Fe3PtNi12 (P4/mmm) by PET-OMat-S (machine-learned potential) -> formation energy -0.1 eV/atom
AgIn5 (Cmmm) by PET-OMat-S (machine-learned potential) (remark: doubtful: it relaxed to a cell whose proportions differ from the given one's by over 8%) -> formation energy 0.0 eV/atom
AuAlO2 (Pna2_1) by GGA-PBEsol -> formation energy -1.7 eV/atom
NbNi5Mo6 (Immm) by HSE (remark: doubtful: it includes the strain energy of another functional's geometry) -> formation energy 0.3 eV/atom